DFT results

Task: estimate the r²SCAN0 result for Mg$_4$AsPN$_6$ (Cm, monoclinic) (remark: doubtful: it includes the strain energy of another functional's geometry).
Answer: energy of mixing from Mg2PN3 and Mg2AsN3 in the Cmc21 structure 6.720 meV/atom